DFT results

ditungsten nitride (I41/amd, no. 141), interstitial Rh (Rh_{i}) diffusion by r2SCAN meta-GGA => Bader charge of Rh in the lowest-energy configuration -0.97 e, magnetic moment of Rh in the lowest-energy state 0 μ_B, relaxation volume in the lowest-energy state 22.2 Å^3, closest Rh-W contact in the lowest-energy structure 2.31 angstrom, closest Rh-N contact in the lowest-energy structure 2.72 angstrom
titanium monosilicide (Pnma, no. 62), Rh diffusing by the vacancy mechanism, Ti-site substitution plus Ti vacancy, b < c < a cell convention by r2SCAN meta-GGA => net Bader charge of the Rh atom in the transition state -0.68 e, transition-state rhodium magnetic moment 0 μ_B, relaxation volume ΔV_rel at the transition state 1.5 Å^3, nearest rhodium-silicon distance at the transition state 2.48 angstrom, nearest rhodium-titanium distance at the transition state 3.20 angstrom
bare Rh(111), surface Rh atom (bonded to 9 Rh, and to F of the adsorbate; level with the adsorbate-free surface's top heavy atom; one of 6 alike) beside the adsorbed product of the step WF5* → WF4* + F* (earlier: WF6 dissociates at its bond to F), coverage 1.01 per nm² by r2SCAN on r2SCAN+rVV10 geometries (remark: the product may have lower forms) => Rh Bader charge (ground state) 0.13 e, final-state partial charge on Rh from Bader analysis, including the charge of the core hole 0.00 e, max–min spread in initial-state Rh 3d5/2 chemical shifts among like atoms 0.06 eV